HISS + one-dimensional multiphonon theory with HSE06 coupling predicts that Mg on Si's site in diamond cubic Si in Fd-3m (net spin 1 μB at charge -1 and 0 μB at charge -2) (remark: from an extrapolated curve; other routes probably dominate; such values missed their lab check badly, and real capture can be far faster) has a hole capture cross-section σ_p at 300 K via direct multiphonon emission, defect charge q = -2 before capture of 2.4e-22 cm².
ωB97M-V//ωB97X-D3(BJ) predicts that the gas-phase dissociative electron attachment e⁻ + W(CO)3(NH3) → W(CO)2(NH3)⁻ + CO (remark: not checked against measurements) has a 0 K thermochemical threshold energy of 2.03 eV.
RPBE at r2SCAN's lattice predicts that the C–N complex (CSi–NC) in 4H-silicon carbide in P63mc (4H polytype, charge +1, Cs symmetry, local vibrational mode: the 2nd highest of 3) (remark: may lie within the host's longitudinal optical band) has a harm. freq. of 999 cm⁻¹.
PBE0-D3(BJ) on r2SCAN+rVV10 geometries predicts that one H2O molecule in amorphous SiO2 (at one cell's lowest site, centred 2.82 Å from the nearest atom of the undisturbed glass, closest contact H to O 2.39 Å) (remark: not checked against measurements; a learned potential made the glass) has an E(host + dissolved gas) − E(host) − E(free gas) of -0.45 eV.
r2SCAN + T-matrix and Boltzmann transport gives a Si dopant on a Ga site (SiGa) in 3C-gallium phosphide (charge +1, no free-carrier scattering, 1e20 defects/cm³) (remark: this method missed its lab check on dopants that give free carriers) a lattice thermal conductivity at 300 K with defect scattering from the mass difference only of 78.9 W/mK.
optB88-vdW//rev-vdW-DF2 gives the decomposition of adsorbed BH2N(C(CH3)(NCH(CH3)2))(CH(CH3)2) to adsorbed N,N'-diisopropylacetamidinate and adsorbed BH2 on Co(0001) (iPr-amd: N,N'-diisopropylacetamidinate) (remark: the same calculation in rev-vdW-DF2 missed its lab check) an intrinsic activation energy of the surface step, from the adsorbed reactant of 0.96 eV and a transition-state energy referenced to the vapor-phase reactant of -1.32 eV.
DFT-r2SCAN predicts that an O atom (of a hydroxyl; neighbours Zn at 2.07 Å (which has 4 O), Zn at 2.13 Å (4 O), Zn at 2.24 Å (4 O); H at 0.988 Å; 0.99 Å from the defect) at interstitial H (charge -1; as a hydroxyl; nearest metals Zn at 2.2 Å, Zn at 2.4 Å, Zn at 2.4 Å, Zn at 2.4 Å and Zn at 2.4 Å) in amorphous In-Zn-O with In:Zn = 1:3 (remark: not checked against measurements; a learned potential made the glass; it may ionize in a larger cell; metals trap two of the electrons, and in HSE06 such forms are almost never as stable as charge +1; without the cell's charged background, about 0.2 eV higher per unit of positive charge; with the core hole its sign may differ) has an O 1s XPS binding energy shift (initial-state approximation) referenced to the mean of all O sites in the defect-free film of 0.79 eV and an initial-state oxygen 1s core-electron binding energy minus that of the same atom without the defect of 0.72 eV.
r2SCAN+rVV10 gives the 2×1-reconstructed Si0.5Ge0.5(100) surface, one H on each dimer atom, after it has adsorbed 3.3 HF per nm² (1.23 nm² cell) (remark: a rebuilt layer, which a real surface needn't reach; one random arrangement of the alloy) a number of broken back bonds per cell of 5.
LAK on r2SCAN geometries gives In2O3 (cubic, Ia-3) with a substitutional Ti content of 9.5×10²⁰/cm³ (3.12% of In lattice sites) (periodic array of neutral dopants, site beside 6 O, at the undoped r2SCAN lattice, site symmetry 2, no spin-orbit coupling) (remark: the same calculation in HSE06 missed its lab check; another form is close in energy, and other methods may prefer it) a theoretical ΔE_g on doping (host-like band edges) of 0.073 eV.
optB88-vdW//rev-vdW-DF2 predicts that the reaction Ir(EtCp)(chd)* → Ir(cyclo[C(CHCH3)CHCHCHCH])(chd)* + H* on Ir(211) precovered with 7.7 O per nm² (1.82 nm² cell, chd: 1,3-cyclohexadiene) (remark: the same calculation in rev-vdW-DF2 missed its lab check on clean surfaces' barriers; DFT didn't follow the whole path) has an intrinsic activation energy of the surface step, from the adsorbed reactant of 1.03 eV and a transition-state energy referenced to the vapor-phase reactant of -1.16 eV.
scalar-relativistic r2SCAN predicts that an isolated Ca⁰–Co⁰ atom pair (lowest electronic state found, classical scattering by the repulsive part of the potential, Co striking Ca at rest, by laboratory energy) (remark: not checked against measurements) has a nuclear stopping cross-section ε_n at an incident energy of 247 eV of 347 eV Å², a nuclear stopping cross-section ε_n at an incident energy of 741 eV of 642 eV Å², a nuclear stopping cross-section ε_n at an incident energy of 2470 eV of 1170 eV Å² and a nuclear stopping cross-section ε_n at an incident energy of 7411 eV of 1730 eV Å².
DFT-HSE06 predicts that an adatom of Ni on free-standing monolayer 2H-WS2 (remark: such sites, shapes and spins missed their lab check) has a height of the Ni atom above the outermost atomic plane (q = 0) of 0.97 Å and a Ni Bader charge, charge state 0 of 0.29 e.
DFT-HSE06 gives Sc-doped wurtzite GaN with Sc on 4.17% of cation sites (stress-free, one quasi-random Ga46Sc2N48 cell, single domain) (remark: not checked against measurements) a second-order elastic constant C11 of 355 GPa, a second-order elastic constant C12 of 134 GPa, a second-order elastic constant C13 of 102 GPa, a second-order elastic constant C33 of 378 GPa and a second-order elastic constant C44 of 97 GPa.
r2SCAN+rVV10 gives isolated Zn atom on free-standing monolayer h-BN with a 55-77 Stone-Wales defect (where it lands from below) (remark: the atom heals the defect) a Bader charge of Zn of 1.11 e, a Zn magnetic moment (Hirshfeld) of 0.00 μ_B, a total magnetization of 0 μ_B, a minimum Zn–N distance of 1.81 Å and a minimum Zn–B distance of 2.13 Å.
harmonic transition-state theory on RPBE//rev-vdW-DF2 predicts that the MoSi2(10-11) surface reaction SiI3CH3* → SiI2CH3* + I* (hexagonal crystal structure, Si-terminated slab) (remark: the surface itself rearranges; the reactant is unbound in this method, so this means little) has a log10 of the forward rate constant in s⁻¹ at 200 °C of 5.9, a log10 of the forward rate constant in s⁻¹ at 300 °C of 7.1 and a log10 of the forward rate constant in s⁻¹ at 400 °C of 7.9.
ωB97M-V//ωB97X-D3(BJ) predicts that gaseous AlMe2(OPh) (name: dimethyl(phenoxo)aluminium) has an Al(3p) character of the attached electron's orbital at the anion's equilibrium geometry of 47 %, an Al(3s) character of the attached electron's orbital at the anion's equilibrium geometry of 20 %, a C(2p) character of the attached electron's orbital at the anion's equilibrium geometry of 8 %, a H(1s) character of the attached electron's orbital at the anion's equilibrium geometry of 6 %, a contribution from outside the free atoms' occupied shells to the extra electron's orbital in the optimised anion of 13 % and a root-mean-square radius of the excess electron's orbital at the optimized anion geometry of 2.4 Å.
DFT-r2SCAN predicts that NiAl (CsCl prototype), Σ3 (112)[1-10] symmetric tilt grain boundary, S on Al site (substituting for Al 1.3 Å from the boundary plane, one solute atom per 0.80 nm²) (remark: not checked against measurements) has an energy change on moving the solute from a substitutional site in bulk NiAl to the segregation site of -0.82 eV.
ωB97M-V//ωB97X-D3(BJ) gives gaseous MoClBr3 (name: tribromochloromolybdenum) a cation relaxation energy (E_relaxed − E_neutral geometry) of -0.15 eV and a negative-ion energy change on relaxing from the neutral's geometry of -0.75 eV.
scalar-relativistic CCSD(T) gives an isolated pair of neutral Rb and Sb atoms (lowest electronic state found, relative to the separate atoms) (remark: not checked against measurements) an interaction potential at an internuclear distance of 1.5 Å of 37.10 eV, an interaction potential at an internuclear distance of 1.6 Å of 25.94 eV, an interaction potential at an internuclear distance of 1.8 Å of 12.81 eV, an interaction potential at an internuclear distance of 2 Å of 6.458 eV, an interaction potential at an internuclear distance of 2.2 Å of 3.318 eV and an interaction potential at an internuclear distance of 2.4 Å of 1.740 eV.
DFT-PBEsol gives the band of the symmetric N-C stretch of CH3 bonded to N (mixed with the rock of CH3 bonded to N; 3 modes per cell) at the reacting site after the step N-H* + Hf(NMe2)4 → N-Hf(NMe2)3* + HNMe2 on AlN(10-10) surface with each top-layer Al capped by one NH2 and each top-layer N by one H (0.9 nm² cell) (remark: the product may have lower forms) a bond length averaged over the stretching bonds of 1.444 Å.
DFT-PBEsol gives HfO2 in the polar orthorhombic Pca2_1 structure with V replacing 12.5% of the cations and 3.12% of the cation sites left empty for charge compensation (stress-free, one quasi-random Hf27V4O64 cell) (remark: not checked against measurements) a lattice constant a of 5.273 Å, a b of 4.974 Å and a cell length c of 5.044 Å.
HSE06 on r2SCAN geometries predicts that an O atom (bonded to 2 In and 1 Ga; 3.86 Å from the defect) at interstitial H (charge -1; as a hydroxyl; nearest metals Zn at 2.3 Å, In at 2.5 Å, In at 2.6 Å, In at 2.7 Å and In at 2.9 Å) in non-crystalline InGaZnO4 formed by cooling at 270 kelvin per picosecond (remark: such values missed their lab check; a learned potential made the glass; metals trap two of the electrons, and in HSE06 such forms are almost never as stable as charge +1) has a ¹⁷O quadrupolar coupling constant C_Q of 5.06 MHz.
DFT-r2SCAN predicts that an O atom (bonded to 2 In and 2 Ga; 3.36 Å from the defect) at interstitial H (charge +1; as a hydroxyl; nearest metals Zn at 2.3 Å, Zn at 2.4 Å, In at 2.7 Å, In at 2.8 Å and Ga at 2.9 Å) in a-InGaZnO (In:Ga:Zn = 4:2:3) (remark: not checked against measurements; a learned potential made the glass; the structure isn't a minimum in HSE06; includes a lasting rearrangement of the glass; without the cell's charged background, about 0.2 eV higher per unit of positive charge; with the core hole its sign may differ) has an O 1s XPS binding energy shift (initial-state approximation) referenced to the mean of all O sites in the defect-free film of 0.41 eV and an initial-state oxygen 1s core-electron binding energy minus that of the same atom without the defect of 0.04 eV.
PBE0-D3(BJ)//ωB97X-D3(BJ) gives the encounter complex for gas-phase conversion of AlF3 and Si2H6 into AlHF2 and SiH3SiH2F by ligand exchange (singlet) (remark: not checked against measurements) a H_rel (298 K, separated reactants as zero) of -40.7 kJ/mol.
ωB97M-V/SMD//B3LYP-D4 with no outer waters predicts that the SnF2(OH)4²⁻ ion in water solution (octahedral, singlet) has a Wiberg bond order of the Sn–F bond of 0.41, a WBI_min(Sn–OH) of 0.51 and a highest Wiberg bond index (WBI) between Sn and a hydroxide ligand of 0.54.
ωB97M-V//ωB97X-D3(BJ) gives the gas-phase dissociation ReOF⁺ → ReO⁺ + F (remark: not checked against measurements; a ground state's spin is unsure) a D(0 K) of 5.23 eV.
RPBE//rev-vdW-DF2 predicts that the reaction RuCp2* → Ru(cyclo[CCHCHCHCH])(Cp)* + H* on Ru(0001) precovered with 10.1 O per nm² (1.59 nm² cell) (remark: the barrier may be too low, as DFT didn't follow the whole path; any barrier to entering the layer is left out) has a transition-state energy referenced to the vapor-phase reactant of 1.10 eV.
DFT-PBEsol predicts that interstitial In (In_i) in o-hafnium oxide in Pca21 (in the lowest form on its migration path) (remark: a rival form or path lies close; not checked against measurements) has a relaxation volume for q = +1, E_F at the VBM of 19.2 Å3 and a relaxation volume in charge state +1 with the Fermi level at the conduction band minimum of 21.0 Å3.
B3LYP-D4/C-PCM gives the aqueous cleavage of the Si-Si bond of SiH(OSiH3)2-SiH3 (a cluster model of silicon's native oxide) by water (3 further explicit waters, in pure water, associative path) (remark: this method missed its lab check) a Gibbs free energy increase at 25 °C between the two points that define the ωB97M-V barrier of 116.5 kJ/mol.
DFT-PBEsol predicts that P42/nmc Hf0.5Zr0.5O2 containing 6.25 cation% Al, 6.25 cation% Ga and compensating vacancies on 3.12% of O sites (stress-free, one quasi-random Hf14Zr14Al2Ga2O62 cell) (remark: not checked against measurements; the tetragonal cell is distorted, and is tetragonal only on average) has a direction-averaged optical permittivity of 5.07.
r2SCAN+rVV10 gives the reaction O-H* + MoO2Br2 → O-MoO2Br* + HBr at a full inhibitor layer of bis(dimethylamino)dimethylsilane (bound by SiMe2(NMe2)2 + H* → SiC4H12N* + C2H7N; 1.8 per nm²) on amorphous Al2O3 with 7.2 OH per nm² (1.11 nm² cell) (remark: an unconfirmed saddle; one patch of a glass that a learned potential made; the slab has a lower form) an atoms-in-molecules (AIM) charge of the reacting O atom at the transition state of -1.30 e, an atoms-in-molecules (AIM) charge of the reacting H atom at the transition state of 0.20 e, an atoms-in-molecules (AIM) charge of the reacting Mo atom at the transition state of 2.55 e and an atoms-in-molecules (AIM) charge of the reacting Br atom at the transition state of -0.19 e.
HSE06 at r2SCAN's lattice gives the vacancy–H complex (V_C–H_i) in diamond (carbon) (charge -1, C3v symmetry) a H-C bond distance at the defect site of 1.074 Å.